Calculated properties

Formula & Symmetry & experiment & Theory & Remark & Formation energy per atom [eV per atom] \\
\hline
InTiHfN & P-3m1, #164 & - & rev-vdW-DF2 & - & -1.18 \\
Ge3Pb3C2 & R3m & - & BEEF-vdW & - & 0.58 \\
InNaCs2I4 & P2/m, #10 & - & SevenNet-l3i5 (machine-learned potential) & - & -1.30 \\
TiCs2Cl6 & Fm-3m, #225 & formation enthalpy -1797 kJ/mol & PET-MAD-S 1.6+D3(BJ) (machine-learned potential) & - & -2.22 \\
NbMo4Pt2Ru & P-4m2 & - & HSE06 & - & -0.24 \\
Ga2Ni5Fe & I4/mmm, #139 & - & LDA & doubtful: it includes the strain energy of another functional's geometry & -0.26 \\
Ti4C3 & C2/m & - & r2SCAN+SOC & - & -0.89 \\
Al2Ga2Te5S & Cm, #8 & - & LDA & doubtful: this method may have relaxed the cell to another structure than the given one & -0.43 \\
AlCuBaSi2 & I-4m2, #119 & - & r²SCAN & - & -0.32 \\
Al3RhCo2 & P4/mmm, #123 & - & r²SCAN & - & -0.75 \\
Al3B3P4As2 & P3m1 & - & r²SCAN & - & -0.25 \\
SnAlKO4 & I-4, #82 & - & r²SCAN & - & -2.24 \\
Ga3InSb4 & P-43m, #215 & - & PBEsol & - & -0.09 \\
HgMgS2 & Cm, #8 & - & PET-OMAD-S (machine-learned potential) & - & -0.78 \\
SnZrHfC & P-6m2, #187 & - & BEEF-vdW & - & -0.79 \\
InCuMgTe3 & Cm, #8 & - & HSE06 & doubtful: it includes the strain energy of another functional's geometry & -0.61 \\